| compound | space group | case | functional | remark | result | measured |
|---|---|---|---|---|---|---|
| L21 GaTiFe2 | - | - | revTPSS | - | theoretical density 7.99 g/cm³; density of states at the Fermi energy 0.90 per eV per atom | - |
| CuLa2O4 | Cmce, orthorhombic | - | r2SCAN+U | - | calculated Kane energy EP of the lowest direct interband transition 0.01 eV; calculated absorption onset offset E_onset − Eg 0.20 eV; birefringence at a wavelength of 589 nm 0.689; real refractive index (589 nm) 2.72 | - |
| Sr12Mn6O23 | P-1 | - | r2SCAN+U | - | modulus of rigidity 77 GPa; E 191 GPa | - |
| Nd4SbTe3 | Cmmm, orthorhombic | - | r2SCAN+rVV10 | - | E_f -1.66 eV per atom | - |
| Al3Sc4Li | Im-3m, cubic | - | r2SCAN | - | theoretical density 2.84 g/cm³; decomposition energy (negative if stable) 4 meV atom⁻¹; energy of cohesion 3.94 eV per atom; density of states at the Fermi energy 0.64 per eV per atom | - |
| Pb3O4 | Pbam | (120) surface | r2SCAN | - | surface energy per unit area 0.36 J/m^2 | - |
| BiPS4 (1 1 2) | Ibca, orthorhombic | - | r2SCAN+rVV10 | - | surface energy per unit area 0.29 J/m^2 | - |
| SnMg2O4 | Cmc21, orthorhombic | - | r2SCAN0, of the electrons alone, at long wavelengths | - | Δn 0.051; refractive index (RI) 1.795 | - |
| Fe3Si | I-42m, tetragonal | - | r2SCAN+DMFT at 600 K with a fixed double counting | - | T_vis of a 10 nm metal film from DMFT 25 %; paramagnetic gap from the DMFT optics calculation 0.0 eV; DMFT optical spectral weight below 0.5 eV relative to band theory 79 %; DMFT-calculated linear absorption coefficient for 5000 nm light 28.4 per μm; reflectivity at 5000 nm (DMFT) 84 %; DMFT solar absorptance of a flat surface 41.5 % | Fe3Si (Fm-3m): band gap = 0 eV (metallic, no gap) |
| ZnTi2N | Cmcm, orthorhombic | - | linear response in r2SCAN | - | λe-ph 0.447 | - |
| Ag2Te3 | Fdd2 | - | r2SCAN+rVV10, for the best-conducting or the mean polarisation | above a zero of ε1 at 0.25 eV that is too damped to count | lowest plasmon energy for the most conductive or the average polarisation 14.61 eV | - |
| YGe2 | Cmmm, orthorhombic | - | PBEsol | - | modulus of rigidity 32 GPa; E 86 GPa | - |
| Tc2TiSb | Fm-3m, cubic | - | r2SCAN+rVV10, for the best-conducting or the mean polarisation | above a zero of ε1 at 0.79 eV that is too damped to count | lowest plasmon energy for the most conductive or the average polarisation 21.19 eV | - |
| LaBa3O4 | R-3m, rhombohedral | - | r2SCAN+rVV10 | - | E_f -2.92 eV per atom | - |
| Sc3SiSe2 | C2/m | spin-orbit: if heavy | r2SCAN | - | 300 K resistivity of 8-nm-wide square nanowires from r2SCAN, corrected for spin-orbit interaction where applicable 44.2 uOhm cm | - |
| SnLa3Si | Cmmm, orthorhombic | - | r2SCAN+rVV10 | - | calculated band gap Eg 0.00 eV | - |